compound	system	theory	remark	standard deviation over sites of the transition level above valence band (0/-1) [eV]	standard deviation over sites of the transition level above valence band (-1/-2) [eV]	standard deviation over sites of the transition level above valence band (+2/0) [eV]	standard deviation over sites of the transition level above valence band (0/-2) [eV]
a-Si36.36N18.18O45.45 (at.%)	Si-on-O antisite defect	HSE	this method failed its lab check in oxides; a learned potential made the glass; HSE06 spreads holes too much in silica	0.31	0.53	0.51	0.35